First-principles data

With LDA, we obtain for a sheet of InGaSSe (two layers, parallel, S over a hollow) a computed electronic band gap of 1.06 eV.

Calculations on NbN (niobium mononitride) (I41md, no. 109) with MACE-MPA-0 (machine-learned potential) yield a heat of formation of -0.99 eV/atom. As measured, NbN (phase not stated) has a formation enthalpy of -235.1 kJ/mol, or -1.218 eV/atom (298 K).

Calculations on WGeSi (I4mm, no. 107) with MACE-MPA-0 (machine-learned potential) yield a B_0 of 214 GPa.

Calculations on RbAgY2F8 (P2/m) (1 + 1 superlattice) with GGA-PBEsol yield a V/N of 15.5 Å3/atom.

Calculations on a sheet of SnSb2Te4 (2L, θ = 180°, Te atop Sb) with HSE06@PBE (remark: doubtful) yield a valence band maximum below the vacuum level of 4.74 eV.

With GGA-PBEsol, we obtain for Mn6InGaC2 (R-3m, no. 166) (superlattice, 2/2 stacking) a V/N of 11.1 Å3/atom.

With PET-MAD-S 1.6 (machine-learned potential), we obtain for Ti4AlInN2 (P-6m2) (1 + 1 superlattice) an elastic Debye temperature θ_D of 601.0 K.

With PBE0@PBE, we obtain for Al2B2N2AsP (P3m1, no. 156) (superlattice, 2/2 stacking) a computed electronic band gap of 1.71 eV.

With PBE+D2, we obtain for a sheet of NbS2 (niobium disulphide) (parallel-stacked bilayer with S directly above non-interfacial S) a mean density of states in a window of roughly ±0.2 eV centred on E_F of 0.576 states/eV per atom.

Calculations on ZrTiMo2N4 (Pmm2, no. 25) (superlattice, 1/1 stacking) with GGA-PBE yield a computed electronic band gap of 0.00 eV.

With GGA-PBEsol, we obtain for PrTaTe (P4/nmm, no. 129) a heat of formation of -0.50 eV/atom.

With r²SCAN, we obtain for Ag3Au3InSn (P3m1, no. 156) (superlattice, 2/2 stacking) a theoretical density of 12.75 g/cm^3, an average nearest-neighbor distance ⟨d_NN⟩ of 2.929 Å, an a-axis length of 6.023 Å, a length of lattice vector c of 9.521 Å, a mean separation ⟨d⟩ between tin and its 12 closest neighbors of 2.994 Å and a mean separation ⟨d⟩ between indium and its 12 closest neighbors of 2.979 Å.